clean surface of Al2O3 in the amorphous phase, surface Al atom (bonded to 4 O; 2.4 Å below the adsorbate-free surface's top heavy atom) beside reacted HfCl4 (split into Cl3Hf (on Al and O) and Cl (on Al)), surface concentration Γ = 0.90 nm⁻² / r²SCAN ΔSCF on r²SCAN+rVV10 geometries (remark: its lab check passed, but had no case like this; one small patch, and a learned potential made the glass; its calibration, in a metal, may not carry over; other products may be lower) / Al 2p3/2 XPS peak position on a binding-energy scale zeroed at the adsorbate-free surface's vacuum level and calibrated with one measured line 80.43 eV